{"formula": "zircon-type HfSiO4", "case": "defect pair of Y substituting for Hf and P substituting for Si, q = -1, S = 1/2, approximately C1 symmetry", "xc": "DD-PBE0 on HSE06 geometries", "remark": "this charge is never the stable one", "net spin on all the Hf atoms [electrons]": 0.03, "net spin on all the O atoms [electrons]": 0.47, "net spin on all the P atoms [electrons]": 0.49, "net spin on all the Si atoms [electrons]": 0.01, "net spin on all the Y atoms [electrons]": 0.00}
{"formula": "monoclinic HfO2", "sg": "P2_1/c, monoclinic", "case": "defect pair of interstitial Li and N substituting for O, charge state +1, total spin 1/2, O site with CN = 3 (avg. O–Hf 2.08 Å), point group ≈ C1", "xc": "PBEsol on HSE06 geometries", "remark": "this charge is never the stable one", "net spin on all the Hf atoms [electrons]": 0.01, "net spin on all the Li atoms [electrons]": 0.00, "net spin on all the N atoms [electrons]": 0.76, "net spin on all the O atoms [electrons]": 0.23}
{"formula": "HfZrO4", "sg": "Pc, monoclinic", "case": "Y substituting for Zr, polar orthorhombic polymorph, (001) planes occupied alternately by hafnium and zirconium, defect with net charge 0, electron spin 1/2 and symmetry close to C1", "xc": "PBEsol on HSE06 geometries", "remark": "a lower, rearranged state exists", "net spin on all the Hf atoms [electrons]": -0.02, "net spin on all the O atoms [electrons]": 1.03, "net spin on all the Y atoms [electrons]": 0.00, "net spin on all the Zr atoms [electrons]": -0.01}
{"formula": "beta-Si3N4", "case": "defect pair of a N-site vacancy and Hf substituting for Si, net charge 0, electron spin 1/2, host N site with 3 bonds to Si averaging 1.73 Å, symmetry close to Cs", "xc": "PBEsol on HSE06 geometries", "net spin on all the Hf atoms [electrons]": 0.26, "net spin on all the N atoms [electrons]": 0.30, "net spin on all the Si atoms [electrons]": 0.44}